We ran optPBE-vdW on VW [Fd-3m, cubic] and found that its volume is 15 Å³/atom.
We ran DFT (LDA) on NbCu5 [Cmmm] and found that its calculated band gap is 0.0 eV.
When RbBrF2 [R-3m, rhombohedral] (-0.75% biaxial strain in the (0001) plane) is calculated with DFT (r2SCAN), the static εr is 5.
We ran DFT-PBEsol on modified-fluorite RuO2 and found that its N(E) within ~0.4 eV of EF is 0.533 states/eV per atom.
We ran DFT (LDA) on AgSnSb2 [Cmmm, orthorhombic] (remark: without LO-TO splitting) and found that its ω_max(Γ) is 159 cm-1.
We ran hybrid DFT (HSE06) on MnAlF5 [Immm, orthorhombic] (+2.4% biaxial strain in the (100) plane, other dimensions held) and found that its wavenumber of the lowest-lying optical phonon at the Brillouin zone centre (negative if imaginary) is 94.40 cm-1.
When TiNbRu4Al2 [P4/mmm, tetragonal] is calculated with PET-OMAD-S (machine-learned potential), the wavenumber of the lowest-lying optical phonon at the Brillouin zone centre (negative if imaginary) is 154.4 cm-1.
We ran DFT-PBEsol on CsSnSb [P3m1, trigonal] and found that its bulk elastic modulus is 23 GPa.
We ran hybrid DFT (HSE06) on CaAuAs [I41md, tetragonal] and found that its calculated band gap is 0.0 eV.
When MgCuP [P63mc, hexagonal] is calculated with SevenNet-l3i5 (machine-learned potential), the elastic stiffness c44 is 34.45 GPa, the Poisson's ratio (Voigt–Reuss–Hill average) is 0.343, the longitudinal wave velocity of the polycrystalline aggregate is 5.519 km/s, the transverse sound velocity vt of the polycrystalline aggregate is 2.698 km/s and the Debye characteristic temperature from elastic data is 363.8 K.
When MoCo [Pmma, orthorhombic] is calculated with hybrid DFT (HSE06) (remark: without LO-TO splitting), the ω_max(Γ) is 264 cm-1.
We ran HISS on La3YAg4Te8 [P1, triclinic] and found that its calculated band gap is 1.7 eV.
When BeAg2SiSe4 [I-4] is calculated with DFT (LDA), the calculated band gap is 1.3 eV.
When NaZr2AsTe2 [R-3m] is calculated with MACE-MPA-0 (machine-learned potential), the E_form is -1.0 eV per atom.
We ran DFT (LDA) on LaBiAl2O6 [R3] and found that its calculated band gap is 2.9 eV.
We ran r2SCAN+D3(BJ) on InGaBP3 [P3m1, trigonal] (-3% uniaxial strain along [0001]) and found that its volume is 19 Å³/atom.